Computed values

Sn at the Σ5 (210)[001] symmetric tilt grain boundary in fcc Ir, substituting for Ir, 6.05 solute atoms per nm² | DFT-r2SCAN | minimum Sn-Ir internuclear distance 2.82 Å | QTAIM (Bader) atomic charge of the Sn solute 1.00 e | segregation-induced normal expansion of the grain boundary, relative to the undecorated boundary 0.35 Å